Crystal	Symmetry	Case	Theory	Remark	Substitution energy E$_{sub}$ [eV]
ordered AgIn$_{0.5}$Ga$_{0.5}$SeTe	C2, no. 5	Br replacing Se, substitution level 1/8	DFT (LDA)	doubtful: it includes the strain energy of another functional's geometry	0.27
CaPdPtGe2	I-4m2	Co substituting for Pd, 1 in 5	DFT-HSE06	-	0.64